[Zr(C5HF6O2)(OH)3(H2O)] dissolved in water (octahedral, singlet, ligand bound by 2 carbonyl O; ligand, in any protonation state: hexafluoroacetylacetonate) was studied in B3LYP-D4/C-PCM with 12 explicit outer waters, where its mean Zr–O=C bond length equals 2.250 Å, its mean bond length ⟨Zr–OH⟩ equals 1.999 Å, its average Zr–O_w bond distance equals 2.325 Å, its count of donated hydrogen bonds to outer-sphere water equals 5 and its number of H-bonds accepted from outer-shell waters equals 4.